{"formula": "tetragonal intermetallic MnFeCo6", "sg": "P4/mmm", "xc": "PET-OMat-S (machine-learned potential)", "incompressibility [GPa]": 92}
{"formula": "orthorhombic intermetallic Pt2NiAg2Cu7", "sg": "Pmm2", "xc": "SevenNet-l3i5 (machine-learned potential)", "incompressibility [GPa]": 158}
{"formula": "AuCu3-type LuGa3", "xc": "GGA-PBEsol", "incompressibility [GPa]": 78}
{"formula": "trigonal tungsten aluminum nitride (WAlN2)", "sg": "P3m1", "xc": "GGA-PBE", "incompressibility [GPa]": 241}